Calculations on the H adatom on Si-terminated tetragonal WSi2(112) at an initial O coverage of 12.1 nm⁻² (periodic surface cell of 1.24 square nanometres) with rev-vdW-DF2 (remark: this method missed its lab check on clean surfaces; the surface itself rearranges; the layer rearranges into a higher form than its reference, and a lower one may exist; may include a further rebuilding of the surface) yield a formation energy (against H2(g)) of -0.06 eV and a change in adsorption energy from the clean surface (positive if weaker) of 0.51 eV.
With r2SCAN+rVV10//rev-vdW-DF2, we obtain for CHCCHCC adsorbed on (110)-oriented, Al/Co-terminated CoAl after prior adsorption of 4.4 O atoms per nm² (periodic surface cell of 0.91 square nanometres) (remark: the same calculation in rev-vdW-DF2 missed its lab check on clean surfaces; the energy of spin polarization is rev-vdW-DF2's; the layer rearranges into a lower form than its reference; the slab's lower magnetic state isn't used) a formation energy (against CH4(g) and H2(g)) of 6.97 eV and a change in adsorption energy from the clean surface (positive if weaker) of 0.53 eV.
With hybrid DFT (HSE06), we obtain for an interstitial H atom near the interface of In0.5Ga0.5As strained in-plane to InP(001) (3.1 Å into the In0.5Ga0.5As from interface 1, bonded to 1 As at charge +1, bonded to 1 Ga at charge -1, Fermi level at the VBM of In0.5Ga0.5As, against H2 molecules) (remark: one site in one model; not checked against measurements) a formation energy (charge +1) of 0.61 eV, a formation energy (charge 0) of 1.71 eV and a formation energy (charge -1) of 2.10 eV.
With rev-vdW-DF2, we obtain for SiH3SiH2(ads) on NiSi2(111) (Si-term., 1.7 PF3/nm² preadsorbed) (periodic surface cell of 1.15 square nanometres) (remark: this method missed its lab check on clean surfaces; an adsorbed state may be short-lived) a formation energy (against SiH4(g) and H2(g)) of -0.84 eV and a change in adsorption energy from the clean surface (positive if weaker) of -0.12 eV.
With HISS, we obtain for O_i near the SiO2/GaN interface, both polar faces of GaN (0.8 Å into the amorphous SiO2 from interface 1, the Ga face, (0001), of GaN against SiO2, bonded to 2 Ga + 1 Si at charge +1, bonded to 1 Ga + 1 Si at charge -2, Fermi level at the VBM of GaN, against O2 molecules) (remark: one site in one model; the defect moves or rebonds away from this site; not checked against measurements) a formation energy (charge +1) of -0.93 eV, a formation energy (charge 0) of -0.14 eV, a formation energy (charge -1) of 2.60 eV and a formation energy (charge -2) of 5.04 eV.
Calculations on a substitutional carbon defect (C_Si) near the Al2O3-on-SiC interface (4H polytype, (0001) plane) (0.6 Å into the 4H-SiC from interface 2, the C face, (000-1), of 4H-SiC against Al2O3, at a site bonded to 4 C, Fermi level at the VBM of 4H-SiC, against graphite and Si) with HISS (remark: one site in one model; includes a wider rearrangement of the stack; not converged with the cell's size; not checked against measurements) yield a formation energy (charge -2) of 9.29 eV.
Calculations on interstitial H near the interface of Al2O3 on Si(001) (1.0 Å into the amorphous Al2O3 from interface 2, the lower (001) face of Si against Al2O3, bonded to 1 O at charge +1, bonded to 1 Si at charge -1, Fermi level at the VBM of Si, against H2 molecules) with HISS (remark: one site in one model; not checked against measurements) yield a formation energy (charge +1) of -0.79 eV.
Calculations on AlHCp adsorbed on Al/Cu-terminated η2-CuAl(001) (axes b < c < a) with optB88-vdW//rev-vdW-DF2 (remark: the same calculation in rev-vdW-DF2 missed its lab check) yield a formation energy (against Al(s), CH4(g) and H2(g)) of 4.64 eV.
Calculations on interstitial oxygen near the interface of SiO2 with Si0.75Ge0.25(110) pseudomorphically strained to Si (1.8 Å into the Si0.75Ge0.25 from interface 1, bonded to 2 Si at charge 0, bonded to 2 Si at charge -2, Fermi level at the VBM of Si0.75Ge0.25, against O2 molecules) with hybrid DFT (HSE06) (remark: one site in one model; not checked against measurements) yield a formation energy (charge 0) of -3.01 eV, a formation energy (charge -1) of -0.47 eV and a formation energy (charge -2) of 0.77 eV.
With optB88-vdW//rev-vdW-DF2, we obtain for HCO on Si/Ti-terminated Ti5Si3(0001) (remark: the same calculation in rev-vdW-DF2 missed its lab check; the program warned about an electronic state) a formation energy (against CH4(g), H2O(g) and H2(g)) of -0.68 eV.
Calculations on amorphous indium gallium zinc oxide (In:Ga:Zn = 2:1:1 in atomic ratio) with interstitial oxygen (site whose q = 0 relaxed structure is a peroxide, cation distances 2.05 Å (Ga), 2.49 Å (In) and 2.60 Å (In) for one O, 2.15 and 2.21 Å (both In) for the other, n-type limit with EF at the CBM, ½O2 reservoir) with hybrid DFT (HSE06) (remark: a learned potential made the glass; not checked against measurements, and a related check on crystals missed; a single hole may be bound too weakly; one site in one model; a lower form of another sort isn't counted) yield a formation energy (charge -1) of 0.78 eV.
Calculations on adsorbed CFO on Ir(100) with r2SCAN+rVV10//rev-vdW-DF2 (remark: the same calculation in rev-vdW-DF2 missed its lab check) yield a formation energy (against H2O(g), CH4(g), HF(g) and H2(g)) of 1.28 eV.